DFT results

Crystal & Symmetry & Theory & ΔE relative to the MoSi2-type structure [meV atom⁻¹] \\
\hline
tungsten silicide & No. 191 & MACE-MPA-0 (machine-learned potential) & 665.1 \\